First-principles data

Calculations on a hexagonal NbB2(10-11)/tetragonal CdZnTe2(100) [zincblende (110)] stack with r²SCAN+rVV10 yield a minimum interfacial distance of 2.34 Å and an interface dipole potential step ΔV of -0.02 eV.

Calculations on a cubic TaC(100)/cubic ZrO2(111) stack with r²SCAN+rVV10 yield a minimum interfacial distance of 2.11 Å and an interface dipole potential step ΔV of -0.30 eV.

Calculations on an orthorhombic AuSn4(110)/hexagonal CdBr2(0001) [4H polytype] stack with r²SCAN+rVV10 yield a minimum interfacial distance of 3.52 Å and an interface dipole potential step ΔV of 0.06 eV.

With r²SCAN+rVV10, we obtain for Pnnm CrB4(001) on C2/c Ta2O5(100) a minimum interfacial distance of 1.48 Å and an interface dipole potential step ΔV of -0.14 eV.